First-principles data

Formula; Space group; Case; Method; Remark; E_surf [J m-2]
Mn₄NbW(101̄2) surface; P6₃mc, hexagonal; -; DFT (r2SCAN); -; 2.57
Al₅Be₄Ni₃O₁₆(1 0 2̄) surface; P1, triclinic; -; DFT (r2SCAN); -; 1.89
Re₆TaZn₂Zr₃(0001) surface; P3m1, trigonal; -; DFT (r2SCAN); -; 2.39
Al₆MoO₁₂(101̄4) surface; R3̄, rhombohedral; -; DFT (r2SCAN); -; 1.78
BaCdO₂(1 0 3) surface; I4̄2d, tetragonal; -; DFT (r2SCAN); -; 0.71
indium orthovanadate(1 1 2) surface; I4₁/a, tetragonal; -; DFT (r2SCAN); -; 0.83
Ni₄Pd(0 1 3) surface; Immm, orthorhombic; -; r2SCAN+rVV10; -; 2.41
AlNi₂O₄(3 1 0) surface; Fd3̄m, cubic; -; DFT (r2SCAN); -; 1.54
H₂InO₄Tl(101̄7) surface; R3̄m, rhombohedral; -; r2SCAN+rVV10; -; 0.75
FeRuY₂(1 0 0) surface; I4/mmm, tetragonal; -; DFT (r2SCAN); -; 1.12
FeMnO₆Sc₂(0001) surface; P31m, trigonal; -; DFT (r2SCAN); may be polar; 1.39
V3Tc3MnRu; R-3m; (10-10) surface; DFT (r2SCAN); -; 3.10
tetragonal scheelite bismuth orthovanadate(1 1 4) surface; -; -; DFT (r2SCAN); perhaps lowered by a distortion; 0.49
Ca4MgPdSi2; I4/mcm; (411) surface; DFT-PBEsol; -; 0.92
NaAgF2; P3m1; (11-21) surface; DFT (r2SCAN); perhaps lowered by a distortion; 0.41
W2Re10C7; R-3m; (01-15) surface; DFT (r2SCAN); -; 3.75